Simulation summary

LiInTe2 (I4/mcm)
functional: r²SCAN
net spin moment: 0.0 μ_B/atom